Computed values

At the PET-OMAD-S (machine-learned potential) level, ordered Sb₀.₅PAs₀.₅Ga (space group #44) shows a volume of 22 A^3/atom.

At the GGA-PBE level, NbBiCs₄Br₁₂ (space group #166) shows a volume of 42 A^3/atom.

At the DFT-LDA level, the (010) surface plane of ordered InBr₀.₅I₀.₅ (space group #38) (slab thickness = 9.3 Å) shows a surface formation energy of 0.2 J/m^2.

According to GGA-PBEsol, ordered In₀.₅Ga₀.₅As (space group #156) (remark: doubtful: the cell and its end members may not have kept one structure) has a mixing energy relative to InAs and GaAs in the P63mc structure of 29.48 meV atom⁻¹.

According to GGA-PBE, In_Ge (next to 1 Ge and 3 Sn) in ordered Sn₀.₂₅Ge₀.₇₅ (space group #160) (1-in-21 replacement) has a lattice parameter a of 4.249 Å, a unit-cell parameter c of 21.05 Å, a ⟨d_NN⟩ (dopant site, 4-fold coordination) of 2.725 Å and a per-atom volume change ΔV/V_0 of 1.566 %.

At the GGA-PBEsol level, the (010) surface plane of ordered In₀.₂₅Ga₀.₇₅As (space group #8) (slab thickness = 6.1 Å) shows a mean nearest-neighbour (NN) spacing of 2.471 Å, a height difference between the highest and lowest nuclei in the film of 4.695 Å and a shortest nearest-neighbor distance of 2.423 Å.

According to r²SCAN, the (010) surface plane of ordered Al₀.₅Ga₀.₅As (space group #8) (slab thickness = 6.0 Å) (remark: doubtful: it includes the strain energy of another functional's geometry) has a surface formation energy of 0.8 J/m^2.

According to r²SCAN, a neutral O vacancy (3-fold site) in NaLiTaNbO6 (space group R3) (40-atom cell) has a computed widest band gap in the vicinity of the Fermi level of 3.031 eV and a computed energy of the lowest unoccupied state relative to the highest occupied state of 0.335 eV.